Computed values

Compound & Functional & Remark & Result \\
\hline
Ga adatom on Ru(0001) & transition-state theory on r2SCAN+rVV10 & this method missed its lab check on barriers; the program warned about an electronic state; only a scale, as the barrier is under 3 kT & hop frequency per pathway in the easiest direction at 400 °C 1.2e+11 s⁻¹ \\
a single Nb adatom on monolayer WSe2 & transition-state theory on r2SCAN+rVV10 & this method missed its lab check on barriers; the adatom is metastable, as it's lower once it enters or rearranges the surface; the program warned about an electronic state & hop frequency per pathway in the easiest direction at 25 °C 1.5e+06 s⁻¹; hop frequency per pathway in the easiest direction at 100 °C 3.6e+07 s⁻¹; hop frequency per pathway in the easiest direction at 250 °C 1.3e+09 s⁻¹; hop frequency per pathway in the easiest direction at 400 °C 9.4e+09 s⁻¹ \\
V adatom on Zn(0001) & transition-state theory on r2SCAN+rVV10 & this method missed its lab check on barriers & hop frequency per pathway in the easiest direction at 25 °C 1.9e+10 s⁻¹; hop frequency per pathway in the easiest direction at 100 °C 5.8e+10 s⁻¹; hop frequency per pathway in the easiest direction at 250 °C 2e+11 s⁻¹ \\
adsorbed Au monomer on Rh(111) stretched biaxially by 1.5% & transition-state theory on r2SCAN+rVV10 with PBEsol's prefactor & not checked against measurements; the slab's magnetism may be an artefact & hop frequency per pathway in the easiest direction at 25 °C 6.2e+09 s⁻¹; hop frequency per pathway in the easiest direction at 100 °C 1.8e+10 s⁻¹ \\
In adatom on Mg(0001) & transition-state theory on r2SCAN+rVV10 & this method missed its lab check on barriers; only a scale, as the barrier is under 3 kT & hop frequency per pathway in the easiest direction at 25 °C 3.9e+11 s⁻¹; hop frequency per pathway in the easiest direction at 100 °C 4.5e+11 s⁻¹; hop frequency per pathway in the easiest direction at 250 °C 5.2e+11 s⁻¹; hop frequency per pathway in the easiest direction at 400 °C 5.7e+11 s⁻¹ \\
a single Sn adatom on Re(0001) & transition-state theory on r2SCAN+rVV10 & this method missed its lab check on barriers & hop frequency per pathway in the easiest direction at 25 °C 7.6e+09 s⁻¹; hop frequency per pathway in the easiest direction at 100 °C 2.2e+10 s⁻¹; hop frequency per pathway in the easiest direction at 250 °C 7.6e+10 s⁻¹ \\
isolated W adatom on 2 ML of pseudomorphic Mo on Ta(110) & transition-state theory on PBEsol with r2SCAN+rVV10's prefactor & not checked against measurements; the added element's arrangement is assumed & hop frequency per pathway in the easiest direction at 25 °C 0.014 s⁻¹; hop frequency per pathway in the easiest direction at 100 °C 10 s⁻¹; hop frequency per pathway in the easiest direction at 250 °C 18000 s⁻¹; hop frequency per pathway in the easiest direction at 400 °C 1.2e+06 s⁻¹ \\
a single Rh adatom on Pt(111) & transition-state theory on r2SCAN+rVV10 & this method missed its lab check on barriers & hop frequency per pathway in the easiest direction at 25 °C 2.8e+09 s⁻¹; hop frequency per pathway in the easiest direction at 100 °C 1e+10 s⁻¹; hop frequency per pathway in the easiest direction at 250 °C 4.5e+10 s⁻¹ \\
isolated Al adatom on monolayer MoS2 under 3% biaxial tensile strain & transition-state theory on rev-vdW-DF2 with r2SCAN+rVV10's prefactor & the same calculation in r2SCAN+rVV10 missed its lab check on barriers & hop frequency per pathway in the easiest direction at 25 °C 2.9e+08 s⁻¹; hop frequency per pathway in the easiest direction at 100 °C 2e+09 s⁻¹; hop frequency per pathway in the easiest direction at 250 °C 1.8e+10 s⁻¹; hop frequency per pathway in the easiest direction at 400 °C 6.1e+10 s⁻¹ \\
isolated Sb adatom on the bare GaAs(110) surface & transition-state theory on PBEsol with r2SCAN+rVV10's prefactor & the same calculation in r2SCAN+rVV10 missed its lab check on barriers & hop frequency per pathway in the easiest direction at 25 °C 1.9e+07 s⁻¹; hop frequency per pathway in the easiest direction at 100 °C 1.9e+08 s⁻¹; hop frequency per pathway in the easiest direction at 250 °C 2.7e+09 s⁻¹; hop frequency per pathway in the easiest direction at 400 °C 1.2e+10 s⁻¹ \\
one Ni adatom on the Al(111) surface biaxially compressed by 3% & transition-state theory on PBEsol with r2SCAN+rVV10's prefactor & not checked against measurements; only a scale, as the barrier is under 3 kT & hop frequency per pathway in the easiest direction at 100 °C 2.3e+11 s⁻¹; hop frequency per pathway in the easiest direction at 250 °C 4.8e+11 s⁻¹; hop frequency per pathway in the easiest direction at 400 °C 7.3e+11 s⁻¹ \\
isolated Pt adatom on single-layer hexagonal BN & transition-state theory on rev-vdW-DF2 with r2SCAN+rVV10's prefactor & the same calculation in r2SCAN+rVV10 missed its lab check on barriers & hop frequency per pathway in the easiest direction at 25 °C 0.94 s⁻¹; hop frequency per pathway in the easiest direction at 100 °C 270 s⁻¹; hop frequency per pathway in the easiest direction at 250 °C 170000 s⁻¹; hop frequency per pathway in the easiest direction at 400 °C 6.3e+06 s⁻¹ \\
C adatom on Ag(110) & transition-state theory on PBEsol with r2SCAN+rVV10's prefactor & the same calculation in r2SCAN+rVV10 missed its lab check on barriers; the adatom is metastable, as it's lower once it enters or rearranges the surface & hop frequency per pathway in the easiest direction at 25 °C 9.6e+08 s⁻¹; hop frequency per pathway in the easiest direction at 100 °C 5.5e+09 s⁻¹; hop frequency per pathway in the easiest direction at 250 °C 4.1e+10 s⁻¹; hop frequency per pathway in the easiest direction at 400 °C 1.2e+11 s⁻¹ \\
a single Ni adatom on Au(111) under 1.5% of biaxial compression & transition-state theory on RPBE with r2SCAN+rVV10's prefactor & not checked against measurements; only a scale, as the barrier is under 3 kT & hop frequency per pathway in the easiest direction at 250 °C 3.7e+11 s⁻¹; hop frequency per pathway in the easiest direction at 400 °C 6e+11 s⁻¹ \\
isolated Re adatom on Cl-passivated Si(111) with one Cl per top-layer Si atom & transition-state theory on rev-vdW-DF2 with r2SCAN+rVV10's prefactor & the same calculation in r2SCAN+rVV10 missed its lab check on barriers; it has partly or wholly broken a bond of the surface; assumes that the spin changes freely along the path & hop frequency per pathway in the easiest direction at 25 °C 0.00069 s⁻¹; hop frequency per pathway in the easiest direction at 100 °C 1.0 s⁻¹; hop frequency per pathway in the easiest direction at 250 °C 4200 s⁻¹; hop frequency per pathway in the easiest direction at 400 °C 430000 s⁻¹ \\
Al adatom on Hf(0001) & transition-state theory on PBEsol & the same calculation in r2SCAN+rVV10 missed its lab check on barriers & hop frequency per pathway in the easiest direction at 25 °C 1.7e+09 s⁻¹; hop frequency per pathway in the easiest direction at 100 °C 8.2e+09 s⁻¹; hop frequency per pathway in the easiest direction at 250 °C 5e+10 s⁻¹; hop frequency per pathway in the easiest direction at 400 °C 1.4e+11 s⁻¹ \\
one Ta adatom on the Ir(111) surface biaxially compressed by 1.5% & transition-state theory on r2SCAN+rVV10 & not checked against measurements & hop frequency per pathway in the easiest direction at 25 °C 1500 s⁻¹; hop frequency per pathway in the easiest direction at 100 °C 110000 s⁻¹; hop frequency per pathway in the easiest direction at 250 °C 1.4e+07 s⁻¹; hop frequency per pathway in the easiest direction at 400 °C 2.1e+08 s⁻¹ \\
lone Ag adatom on a coherently strained 2 ML Ag overlayer on Mo(110) & transition-state theory on r2SCAN+rVV10 & not checked against measurements; probably depends on the cell's size; the added element's arrangement is assumed & hop frequency per pathway in the easiest direction at 25 °C 1.6e+08 s⁻¹; hop frequency per pathway in the easiest direction at 100 °C 1.1e+09 s⁻¹; hop frequency per pathway in the easiest direction at 250 °C 9.4e+09 s⁻¹; hop frequency per pathway in the easiest direction at 400 °C 3.1e+10 s⁻¹ \\
single Cr atom adsorbed on monolayer 1T-HfS2 & transition-state theory on PBEsol with r2SCAN+rVV10's prefactor & the same calculation in r2SCAN+rVV10 missed its lab check on barriers; a closer site of lower spin may have been missed & hop frequency per pathway in the easiest direction at 25 °C 0.071 s⁻¹; hop frequency per pathway in the easiest direction at 100 °C 42 s⁻¹; hop frequency per pathway in the easiest direction at 250 °C 62000 s⁻¹; hop frequency per pathway in the easiest direction at 400 °C 3.6e+06 s⁻¹ \\
isolated Na adatom on the bare RuAl(110) surface & transition-state theory on RPBE with rev-vdW-DF2's prefactor & the same calculation in r2SCAN+rVV10 missed its lab check on barriers; the prefactor is assumed, and may be tenfold off; only a scale, as the barrier is under 3 kT & hop frequency per pathway in the easiest direction at 25 °C 9.9e+10 s⁻¹; hop frequency per pathway in the easiest direction at 100 °C 1.8e+11 s⁻¹; hop frequency per pathway in the easiest direction at 250 °C 3.5e+11 s⁻¹; hop frequency per pathway in the easiest direction at 400 °C 5e+11 s⁻¹ \\
adsorbed Ti monomer on Ni(111) stretched biaxially by 1.5% & transition-state theory on r2SCAN+rVV10 with RPBE's prefactor & not checked against measurements & hop frequency per pathway in the easiest direction at 25 °C 1.6e+10 s⁻¹; hop frequency per pathway in the easiest direction at 100 °C 4.5e+10 s⁻¹ \\
a single Ti adatom on monolayer 1T-ZrS2 & transition-state theory on HSE06//r2SCAN+rVV10 with r2SCAN+rVV10's prefactor & the same calculation in r2SCAN+rVV10 missed its lab check on barriers; the program warned about an electronic state; may depend on the cell and k-mesh & hop frequency per pathway in the easiest direction at 25 °C 4.5e-05 s⁻¹; hop frequency per pathway in the easiest direction at 100 °C 0.13 s⁻¹; hop frequency per pathway in the easiest direction at 250 °C 1100 s⁻¹; hop frequency per pathway in the easiest direction at 400 °C 170000 s⁻¹ \\
S adatom on bare TiN(111), Ti-terminated & transition-state theory on rev-vdW-DF2 & the same calculation in r2SCAN+rVV10 missed its lab check on barriers; the program warned about an electronic state; only a scale, as the barrier is under 3 kT & hop frequency per pathway in the easiest direction at 400 °C 1.3e+11 s⁻¹ \\
single W adatom on Ga-substituted Cu(111) (Ga in 1/4 of the top layer) & transition-state theory on r2SCAN+rVV10 & not checked against measurements; functionals disagree on its spin; the added element's arrangement is assumed; only a scale, as the barrier is under 3 kT & hop frequency per pathway in the easiest direction at 250 °C 7.7e+10 s⁻¹; hop frequency per pathway in the easiest direction at 400 °C 1.4e+11 s⁻¹ \\
a single Pb adatom on Pd(100) & transition-state theory on RPBE with PBEsol's prefactor & the same calculation in r2SCAN+rVV10 missed its lab check on barriers; the slab's magnetism may be an artefact & hop frequency per pathway in the easiest direction at 25 °C 320 s⁻¹; hop frequency per pathway in the easiest direction at 100 °C 29000 s⁻¹; hop frequency per pathway in the easiest direction at 250 °C 5.1e+06 s⁻¹; hop frequency per pathway in the easiest direction at 400 °C 8.8e+07 s⁻¹ \\
a single W adatom on Nb(100) & transition-state theory on RPBE with r2SCAN+rVV10's prefactor & the same calculation in r2SCAN+rVV10 missed its lab check on barriers & hop frequency per pathway in the easiest direction at 25 °C 1.1e-11 s⁻¹; hop frequency per pathway in the easiest direction at 100 °C 5.7e-07 s⁻¹; hop frequency per pathway in the easiest direction at 250 °C 0.14 s⁻¹; hop frequency per pathway in the easiest direction at 400 °C 130 s⁻¹ \\
isolated Hf adatom on the bare MgO(100) surface & transition-state theory on rev-vdW-DF2 with r2SCAN+rVV10's prefactor & the same calculation in r2SCAN+rVV10 missed its lab check on barriers; the program warned about an electronic state; assumes that the spin changes freely along the path & hop frequency per pathway in the easiest direction at 25 °C 0.061 s⁻¹; hop frequency per pathway in the easiest direction at 100 °C 30 s⁻¹; hop frequency per pathway in the easiest direction at 250 °C 36000 s⁻¹; hop frequency per pathway in the easiest direction at 400 °C 1.8e+06 s⁻¹ \\